First-principles data

Calculations on gaseous SnCl(OH) (name: chloro(hydroxo)tin) with ωB97M-V without VV10//ωB97X-D3(BJ) yield an electric dipole moment of 1.90 D. Calculations on gaseous WF5(NHMe) with PBE0-D3(BJ) yield a molecular dipole moment of 4.70 D, a HOMO level of -8.71 eV, a calculated energy difference between the LUMO and the HOMO of 4.98 eV, an E_ZPE of 175.2 kJ mol⁻¹, a standard entropy S° at 298 K of 419 J/(mol K) and a strongest IR band position (harmonic) of 679 cm^-1. With ωB97M-V without VV10//ωB97X-D3(BJ), we obtain for gaseous TiCl3(SMe) (name: trichloro(methanethiolato)titanium) an electric dipole moment of 2.16 D. Calculations on the Cs + Pb system (two neutral atoms in free space) (lowest state found, a positive value means Pb is the positive end of the dipole) with scalar-relativistic r²SCAN yield a permanent dipole moment (PDM) at R = 1.5 Å of -5.51 D, a permanent dipole moment (PDM) at R = 1.6 Å of -5.78 D, a permanent dipole moment (PDM) at R = 1.8 Å of -6.07 D, a permanent dipole moment (PDM) at R = 2 Å of -6.25 D, a permanent dipole moment (PDM) at R = 2.2 Å of -6.48 D and a permanent dipole moment (PDM) at R = 2.4 Å of -6.82 D. Calculations on gaseous P(NiPr2)3 with PBE0-D3(BJ) yield a molecular dipole moment of 1.38 D, a HOMO level of -5.02 eV, a calculated energy difference between the LUMO and the HOMO of 4.80 eV, an E_ZPE of 1547.2 kJ mol⁻¹, a standard entropy S° at 298 K of 741 J/(mol K) and a strongest IR band position (harmonic) of 3050 cm^-1. With scalar-relativistic r²SCAN, we obtain for the Co + Ir system (two neutral atoms in free space) (lowest state found, a positive value means Ir is the positive end of the dipole) a permanent dipole moment (PDM) at R = 0.8 Å of 0.01 D, a permanent dipole moment (PDM) at R = 0.9 Å of 0.06 D, a permanent dipole moment (PDM) at R = 1 Å of 0.21 D, a permanent dipole moment (PDM) at R = 1.1 Å of 0.48 D, a permanent dipole moment (PDM) at R = 1.2 Å of 0.76 D and a permanent dipole moment (PDM) at R = 1.3 Å of 0.52 D. With ωB97M-V without VV10//ωB97X-D3(BJ), we obtain for gaseous Cu(NH3) (name: amminecopper) an electric dipole moment of 4.88 D. Calculations on gaseous MoO2(C2H5)Br with ωB97X-D3(BJ) yield an electric dipole moment of 2.93 D.